Crystal & Space group & Functional & Mean distance d$_{avg}$ of the 4 nearest atoms from the Al site [Å] \\
\hline
Al$_{4}$Se$_{3}$S & Pm & PBE+D3(BJ) & 2.454 \\
Al$_{2}$PAs & Cm & DFT-PBE & 2.433 \\
Al$_{6}$Se$_{5}$S & Cm & PBE+D3(BJ) & 2.463 \\
Al$_{4}$B$_{3}$P$_{7}$ & Cm & DFT-PBE & 2.347 \\